Calculated properties

When Ni2CuAl in I-4m2 is calculated with LDA, the cell volume per atom is 10.9 Å³/atom.